DFT results

Crystal; Symmetry; Case; Method; Remark; Result
gaseous Mo(O)H2⁻; -; doublet, anion of: dihydridooxomolybdenum; ωB97M-V//ωB97X-D3(BJ); a ground state's spin is unsure; electronic energy difference E(quartet) − E(doublet) 0.02 eV
hydroxylated monoclinic ZrO2(-111), with 4.5 bridging OH per nm²; -; reaction MoO2Br2 → MoO2Br* + Br*, 1.33 nm² cell; ωB97M-V//r2SCAN+rVV10; "r2SCAN+rVV10 missed its lab check on barriers; an approximate top, which may be no true saddle; an unconfirmed saddle; includes a rearrangement of the surface; the adsorbed molecule has a nearly broken bond"; activation barrier relative to the adsorbed state 0.05 eV
gaseous HfF; -; name: hafnium monofluoride; ωB97X-D3(BJ); -; "net Hirshfeld charge on the Hf atom 0.26 e; net Hirshfeld charge on the F atom -0.26 e; Hirshfeld spin on Hf 1.00; Hirshfeld spin on F 0.00"
dicobalt hexacarbonyl tert-butylacetylene adsorbed on Ir(111), with a quarter layer of O in fcc hollows (2×2); -; coverage 0.98 per nm², intact; r2SCAN+rVV10; "not checked against measurements; at best metastable, as a reacted form is lower in r2SCAN+rVV10"; binding energy to the surface (negative if bound) -1.56 eV
gaseous C2H5Cl; -; name: chloroethane; CCSD(T)//ωB97X-D3(BJ); "not checked against measurements; not a one-electron transition, so may not be a spectrum's first strong band"; E(neutral) − E(anion) at the optimised anion geometry (weakly bound fragments) 3.66 eV
pristine Cu(111) against a methylated amorphous SiO2 model of SiOCH bearing 2.8 Si-CH3 and 1.4 OH groups per nm²; -; "initial uptake of RuO4 after the inhibitor butanoic acid (100 Pa; a full layer wherever it stays), precursor gas at 10 Pa"; transition-state theory on optB88-vdW//r2SCAN+rVV10 (no better than guessing on published processes); "r2SCAN+rVV10 missed its lab check on sticking probabilities; first steps on ideal surfaces, not a film's selectivity; one patch of a glass that a learned potential made; the slab may have a lower form; this approach missed its lab check on selectivity; uptake on Cu(111) is rough; uptake on SiOCH may be too low"; log10 of the uptake selectivity for Cu(111) over SiOCH (ratio of rates) at 150 °C -1.2
pristine W(110); -; "reaction [C9H15N2]* + Hf(NMe2)4 → NMe2* + [C9H15N2]Hf(NMe2)3* (Hf(NMe2)4 = tetrakis(dimethylamido)hafnium) at a full inhibitor layer of 1,3-diisopropylimidazol-2-ylidene (bound by IiPr → C9H15N2* + ½ H2; 1.3 per nm²), 1.48 nm² surface unit cell, gas-phase pressure of 10 Pa"; transition-state theory on rev-vdW-DF2//r2SCAN+rVV10; "not checked against measurements; from a constrained structure, not a true saddle; with estimated vibrations"; log10 of the surface reaction rate constant relative to the adsorbed state, k in s⁻¹, T = 250 °C -21.1
methyl-terminated OSG (SiCOH) with Me/Si = 1.0 (Si22C22O33H66 cell); -; reaction Si-O + H2 → Si-H + H-O of one molecule with one Si-O bond, scission of a representative 1.63 Å bond, with 3 O and 1 C around the attacked silicon and 2 Si subtending 133° at the leaving oxygen; r2SCAN on r2SCAN+rVV10 geometries; "the same calculation in r2SCAN+rVV10 missed its lab check on reaction energies; the glass is a bond-switching model"; energy change on reaction, starting from the free gas and the gas-free glass (negative when favoured) 1.30 eV
Mo_Si in PtSi(011) (Si termination, depth 3.1 Å); -; unit cell with b < a < c, Mo leaves the site during geometry optimization; BEEF-vdW on rescaled rev-vdW-DF2 geometries; "the same calculation in rev-vdW-DF2 missed its lab check on pure metals; a host atom moved far off its site"; "reaction energy ΔE for host + Mo(s) → Mo-substituted host + Si(s) 2.15 eV; ΔE_seg (this site minus the equivalent site at 5.1 Å depth) -0.91 eV"
an O vacancy near the interface of nitrided SiO2 on the polar faces of 4H-SiC; -; 1.5 Å into the amorphous SiO2 from interface 2, the C face, (000-1), of 4H-SiC against nitrided SiO2, at a site bonded to 2 Si; HSE06; one site in one model; "total spin magnetic moment (q = +2) 0.00 μ_B; minimum Si–Si distance across the vacancy (q = +2) 3.99 Å"
Si-N bond breaking by H2O (H3PO4-assisted, aqueous, Si3N4 cluster model Si(OH)2F-NHSiH3); -; associative pathway, 3 additional explicit waters, etchant concentration 1 mol/L; LC-ωPBE-D3(BJ)/SMD//B3LYP-D4; "this method missed its lab check; the change with temperature is unreliable; ωB97M-V's Si-N barriers are far below those from measured etch rates"; "common logarithm of the transition-state theory (TST) rate per bond per second in 1 molar etchant at 80 °C 5.5; common logarithm of the transition-state theory (TST) rate per bond per second in 1 molar etchant at 160 °C 4.7"
CH3CNCH3(ads) on RuAl(100) with Al termination; -; -; r2SCAN+rVV10//rev-vdW-DF2; the same calculation in rev-vdW-DF2 missed its lab check; formation energy w.r.t. CH4(g) + NH3(g) + H2(g) 2.73 eV
Ir_2 cluster on TiN(111) with O at 100% of the next-layer N sites; -; most stable 3D or vertical isomer; r2SCAN+rVV10; an idealized termination; "shortest Ir-Ir distance in the cluster 2.24 Å; shortest adsorbate–O(surface) distance 2.04 Å; cluster net charge from Bader analysis 0.30 e; sum of the Hirshfeld spin moments of the cluster atoms 3.9 μ_B; E_adh (vs. isolated cluster at its as-adsorbed geometry, positive if bound) 1.86 eV"
orthorhombic AlY2Ge3; Pnma, No. 62; after r2SCAN structural relaxation, unit cell with b < a < c; r2SCAN + Boltzmann transport with a constant mean free path; not checked against measurements; "relative resistivity change in a transverse magnetic field (orbital effect, averaged over three axes, B times mean free path of 100 T nm) 2.5 %; relative resistivity change in a transverse magnetic field (orbital effect, averaged over three axes, B times mean free path of 1000 T nm) 50 %; longitudinal orbital magnetoresistance Δρ/ρ at Bℓ = 100 T nm, averaged over three axes 1.2 %; longitudinal orbital magnetoresistance Δρ/ρ at Bℓ = 1000 T nm, averaged over three axes 21 %"
oxygen vacancy after addition of 2 H in the near-interface region of Al2O3 (amorphous) on In2O3(001) (bixbyite); -; 2.4 Å inside the bixbyite In2O3 layer, measured from interface 1; HSE06; "one site in one model; a metastable level; the passivant doesn't stay bonded at the defect; its depth differs with its charge; this method missed its lab check"; ε(+3/+2) − E_VBM of bixbyite In2O3 1.60 eV
amorphous InGaZnO4; -; O atom (bonded to 2 In and 1 Ga at 1.85 to 2.13 Å), defect-free quenched configuration #5; r2SCAN; "such values missed their lab check; a learned potential made the glass"; "¹⁷O NMR quadrupolar coupling parameter C_Q 5.09 MHz; EFG asymmetry parameter η 0.45"